Computed values

## α-cristobalite SiO2(101) with 4.9 single silanols per nm², band of the bend of OH bonded to Hf and Zr (the lower in wavenumber of 2 such; one mode per cell) at the reacting site after the step Hf-O-H* + Zr(NMe2)4 → Hf-O-Zr(NMe2)3* + HNMe2 (earlier: HfCl4 binds at O-H and loses Cl as HCl, then H2O replaces the grafted group's Cl with OH, releasing HCl (three times)), 1.6 nm² cell
r²SCAN+rVV10 results
remark: not checked against measurements; the product may have lower forms
infrared intensity per cell for polarization perpendicular to the surface: 37 km/mol